AlPO4 in P4/m / r2SCAN / G: 88 GPa / Young's modulus E: 225 GPa; vs measured: AlPO4 (α-quartz type, P3121): shear modulus 33.02 GPa (298 K, Hill average from single-crystal constants, ultrasonic pulse)